ωB97X-D3(BJ) run on gaseous SnCl3(OH), name: trichloro(hydroxo)tin finished: zero-point energy EZP = 0.462 eV, lowest harmonic wavenumber ν̃_min = 78 cm^-1, maximum harmonic vibrational wavenumber = 3880 cm^-1
r²SCAN+rVV10 run on In4 cluster adsorbed on clean AlN(10-10), before reaction with the surface (remark: this method missed its lab check) finished: energy of the heaped or upright form less the flat-lying form = 0.77 eV